Calculated properties

Q: What does PBE+D3(BJ) give for tin(II) oxide (space group Cmc21) (at 0.5 GPa)?
A: The longest Sn–neighbour distance in the first coordination sphere is 2.420 angstrom and the volume change is -1.781 %.